{"compound": "Cl loss from SiHCl* to give SiH* and Cl* on the Si-terminated (10-11) facet of hexagonal-phase MoSi2", "method": "harmonic transition-state theory on optB88-vdW//rev-vdW-DF2", "remark": "the same calculation in rev-vdW-DF2 missed its lab check on barriers; the saddle has no imaginary mode on a rigid slab; the surface itself rearranges", "base-10 logarithm of the forward reaction rate constant in s⁻¹ at 200 °C": 10.7, "base-10 logarithm of the forward reaction rate constant in s⁻¹ at 300 °C": 11.0, "base-10 logarithm of the forward reaction rate constant in s⁻¹ at 400 °C": 11.2, "log10 of the reverse reaction rate per site in s⁻¹ at unit coverages and 300 °C": 7.7}